Computed values

With HSE06 + spin-orbit coupling, we obtain for electrons in ThPtSn in F-43m a maximum PF/τ at 300 K of 22 ×10¹⁰ W/(m K² s), a maximum PF/τ at 600 K of 55 ×10¹⁰ W/(m K² s) and a maximum PF/τ at 900 K of 96 ×10¹⁰ W/(m K² s). With HSE06, we obtain for C4H6CuO5 in Pmn21 a high-frequency dielectric constant of 2.68, an optical index n of 1.64, a double refraction of 0.089, an optical reflectivity at photon energies below Eg of 0.058 and an electronic polarizability volume of 11.9 Å³ per formula unit. Calculations on triclinic Na₂Cu₃Ge₄O₁₂ in P1̄, no. 2 with r2SCAN yield an average vibrational frequency of the sodium atoms of 203 1/cm, an average vibrational frequency of the copper atoms of 210 1/cm, an average vibrational frequency of the germanium atoms of 294 1/cm and an average vibrational frequency of the oxygen atoms of 465 1/cm. With r2SCAN+U, we obtain for Cr3B7O13Cl in F-43c (at 300 K) a phononic part of the thermal conductivity of 2.2 W/(m K), an isotopically pure κph of 2.2 W/(m K), a lattice thermal conductivity including grain-boundary scattering (100 nm grains) of 2.1 W/(m K), a lattice heat diffusivity of 0.91 mm²/s, a heat capacity at constant volume (Cv) of 2.43 MJ/(m³ K) and an anharmonic linewidth/frequency (heat-capacity-weighted, %) of 5.7. Calculations on cubic Cd₈Te₇Se in F4̄3m, no. 216 with r2SCAN+rVV10 (remark: without LO-TO splitting) yield a highest optical phonon frequency at Γ of 162 1/cm. Calculations on monoclinic potassium sodium tungsten oxide (KNa₃WO₅) in C2/m, no. 12 with r2SCAN yield a cv at 298 K of 0.540 J/g·K. With r2SCAN+rVV10 and r2SCAN, we obtain for monoclinic LiSn(NH₂)₃ in P2₁/c, no. 14 an electron polaron coupling constant α of 1.51, an Eb (electron polaron) of 94 meV, a polaron-renormalized electron effective mass of 1.3 m_0 and an effective LO phonon energy ħω_LO of 61 meV. In the lab, FeP (Pnma) shows a formation enthalpy of -117 kJ/mol, or -0.606 eV/atom (298 K). With r2SCAN, we obtain for MnP-type FeP in Pnma a formation enthalpy of -0.45 eV atom⁻¹. Calculations on rhombohedral CdAl₄P₄Se in R3m, no. 160 (at 300 K) with r2SCAN yield a median velocity of phonons carrying heat along the worst-conducting direction of 2.4 km/s and a median relaxation time of heat-carrying phonons along the lowest-κ direction of 60 ps. Calculations on holes in Cs2Pd3Se4 in Fmmm with HSE06 + spin-orbit coupling yield a maximum PF/τ at 300 K of 14 ×10¹⁰ W/(m K² s), a maximum PF/τ at 600 K of 25 ×10¹⁰ W/(m K² s) and a maximum PF/τ at 900 K of 31 ×10¹⁰ W/(m K² s). Calculations on tetragonal Ag₆CrSiO₈ in I4₁/amd, no. 141 with r2SCAN yield a formation enthalpy of -1.14 eV atom⁻¹. With r2SCAN+rVV10, we obtain for triclinic CdSn₂F₆·6H₂O in P1̄, no. 2 an average self-force constant of Cd of 160 N/m, an average self-force constant of Sn of 195 N/m, an average self-force constant of O of 550 N/m, an average self-force constant of H of 258 N/m and an average self-force constant of F of 87 N/m.